Calculated properties

Crystal & System & Method & Remark & Reaction energy for initial slab + free projectile → relaxed slab + outgoing species at rest [eV] \\
\hline
initially bare Si(100), with buckled dimers (p(2×2)), after adding 10.2 Cl per nm² & one impact of a neutral 15 eV Ar atom, incident along the normal, aimed at a point 0.1 Å from the highest atom, which is Cl, on a line that passes 0.10 Å from Cl 1.0 Å above the top and 1.68 Å from Si at the top, slab at 0 K & r²SCAN+rVV10 on r²SCAN geometries & not checked against measurements; one trajectory, not a mean & 3.64 \\